Computed values

formula & symmetry & case & functional & remark & formation energy per atom [eV atom⁻¹] & measured \\
\hline
B2 RuAl & #221 & - & r²SCAN & - & -0.73 & formation enthalpy -120 kJ/mol \\
TiWRu6Al4 & Pmmm & 1 + 1 superlattice & r²SCAN & - & -0.70 & - \\
TiVN2 & P-3m1 & 3 + 3 superlattice & r²SCAN & - & -1.57 & - \\
MoCr5Al2 & #115 & - & r²SCAN & - & 0.10 & - \\
TiCrMn & #107 & - & SCAN & doubtful: the reference from which the result counts may be unsound & -0.05 & - \\
Ta2Co3Ru & #166 & - & GGA-PBEsol & - & -0.21 & - \\
AuIn2 & #140 & - & r²SCAN & - & -0.19 & AuIn2 (Fm-3m): formation enthalpy -18 kcal/mol (298.15 K) \\
RbAlS2 & #40 & - & PET-OMat-S (machine-learned potential) & - & -1.31 & - \\
SrYO2Br & I4mm & - & vdW-DF2 & doubtful: it includes the strain energy of another functional's geometry & -3.28 & - \\
MgCoPtSi2 & #12 & 1/1 superlattice & GGA-PBEsol & - & -0.51 & - \\
FeCoC & P21212 & 2 + 2 superlattice & GGA-PBEsol & - & 0.01 & - \\
CuHg2GaS4 & I-42m & - & GGA-PBEsol & - & -0.40 & - \\
LiCu2Pd2In & #44 & 1/1 superlattice & r²SCAN & - & -0.30 & - \\
Hf2Ti2PdCu & #65 & 1/1 superlattice & r²SCAN & - & -0.29 & - \\
CdTi2C & #166 & - & r²SCAN & - & -0.67 & - \\
ordered Ba0.5Sr0.5O2 & #12 & 1/1 superlattice & MACE-MPA-0 (machine-learned potential) & - & -2.04 & - \\
Sc2IrCo & #225 & - & MACE-MPA-0 (machine-learned potential) & - & -0.71 & - \\
Ni4InSb & F-43m & - & r²SCAN & - & 0.06 & - \\
Cr2As & #225 & - & LDA & not the ground state & 0.38 & - \\
Ti3Pt & Pm-3n & - & GGA-PBEsol & - & -0.66 & - \\
Mo2NiPt & #25 & 3/3 superlattice & GGA-PBEsol & - & -0.17 & - \\
ordered AlAs0.5P0.5 & #187 & 1/1 superlattice & LDA & - & -0.35 & - \\
CsKRbAu3As2 & #160 & 1/1 superlattice & r²SCAN & - & -0.61 & - \\
ZnSiP2 & #160 & - & BEEF-vdW & doubtful: it includes the strain energy of another functional's geometry & -0.19 & ZnSiP2 (I-42d): formation enthalpy -123.9 kJ/mol \\
Cs6TeSe5 & P31m & - & WC & doubtful: it includes the strain energy of another functional's geometry & -1.11 & - \\
AlB2 & #191 & - & RPA@r²SCAN & - & -0.05 & formation enthalpy -67 kJ/mol (hexagonal) \\
MgTiO3 & Cmcm & - & HSE & - & -3.00 & MgTiO3 (geikelite, R-3): formation enthalpy -1572.8 kJ/mol (298.15 K) \\
Hf3Zr3MnInBi & #143 & 2/2 superlattice & LDA & doubtful: it includes the strain energy of another functional's geometry & -0.22 & - \\
ordered Sr0.5Ca0.5GeN & #11 & 2/2 superlattice & GGA-PBEsol & - & -0.70 & - \\
Mo2AlN & #187 & - & rMS-RPBEl & doubtful: it includes the strain energy of another functional's geometry & -0.18 & - \\
Pd2AgAl & #123 & - & GGA-PBEsol & - & -0.61 & - \\
ordered Ti0.75Hf0.25 & #194 & - & LDA & doubtful: it includes the strain energy of another functional's geometry & 0.04 & - \\